First-principles data

Q: What does HSE06 give for trigonal Y2MgS3 [P-3m1, no. 164]?
A: The computed electronic band gap is 0.00 eV.

Q: What does r2SCAN give for orthorhombic Y5Co2In4 [Pbam, no. 55]?
A: The magnetization M is 0.00 μB per atom.

Task: estimate the HSE06 result for triclinic KNaS2O7 [P-1, no. 2].
Answer: computed electronic band gap 7.51 eV

Task: estimate the r2SCAN result for orthorhombic Zr2CoPd [Amm2, no. 38].
Answer: minimum zirconium–cobalt bond distance d_min 2.65 Å and minimum zirconium–palladium bond distance d_min 2.77 Å

Task: estimate the r2SCAN result for rhombohedral LaCo2Ru [R-3m, no. 166].
Answer: volume-normalised absorption cross-section of a small spherical particle in water over 400–700 nm 10 μm²/μm³ and volume-normalised absorption cross-section of a small spherical particle in water over 700–1350 nm 3.5 μm²/μm³

Task: estimate the r2SCAN+rVV10 result for hexagonal K6TcAs4 [P63mc, no. 186].
Answer: formation enthalpy -0.50 eV per atom

Task: estimate the r2SCAN result for monoclinic Tl2Mg(SO4)2·6H2O [P21/c, no. 14].
Answer: average Bader volume of Tl 31.2 Å3, average Bader volume of Mg 4.6 Å3, average Bader volume of H 1.7 Å3, average Bader volume of S 3.6 Å3 and average Bader volume of O 17.3 Å3

Task: estimate the r2SCAN+rVV10 shifted to the HSE06 gap result for orthorhombic RbCu2Br2Cl [Cmcm, no. 63].
Answer: refractive index n (λ → ∞) 1.84, ε_∞ 3.39, 589 nm refractive index 1.88, double refraction at long wavelengths 0.023, refractive-index anisotropy at 589 nm 0.025 and Abbe number 29

Q: What does r2SCAN+U+rVV10 give for monoclinic Ba2CoCl6 [P21/c, no. 14]?
A: The barium 5p occupation number per atom is 6.0, the centre of gravity of the occupied Ba 5p states with respect to the top of the valence band is -10.85 eV, the cobalt 3d occupation number per atom is 7.2, the centre of gravity of the occupied Co 3d states with respect to the top of the valence band is -2.87 eV, the chlorine 3p occupation number per atom is 5.7 and the centre of gravity of the occupied Cl 3p states with respect to the top of the valence band is -1.63 eV.

Q: What does r2SCAN+U+rVV10 give for monoclinic RbMn2Br6 [C2/m, no. 12]?
A: The m_h* (2° from c) is 3.8 m_e and the hole effective mass m_h* at 2° from the (100) normal is 37 m_e.

Task: estimate the r2SCAN+U result for monoclinic Ca2CoScO6 [P21/c, no. 14].
Answer: T_CW -1.6 K

Q: What does r2SCAN give for monoclinic Y8Pd2Zn [C2/m, no. 12]?
A: The Bader partial charge averaged over Y sites is 1.06 e, the Bader partial charge averaged over Pd sites is -2.94 e and the Bader partial charge averaged over Zn sites is -2.63 e.

Task: estimate the r2SCAN+rVV10 result for orthorhombic K3AlSb2 [Ibam, no. 72].
Answer: formation enthalpy -0.56 eV per atom

Task: estimate the r2SCAN result for Hf3NbC2As2 [P3m1].
Answer: average Bader volume of Hf 12.4 Å3, average Bader volume of Nb 13.0 Å3, average Bader volume of C 14.2 Å3 and average Bader volume of As 22.2 Å3

Q: What does r2SCAN give for monoclinic La6IrPt3 [P21/c, no. 14]?
A: The density of states at the Fermi level with spin-orbit coupling is 0.79 per eV per atom and the atomisation energy per atom including spin-orbit effects is 5.43 eV per atom.

Task: estimate the r2SCAN result for tetragonal NpSi2 [I41/amd, no. 141].
Answer: magnetization M 0.00 μB per atom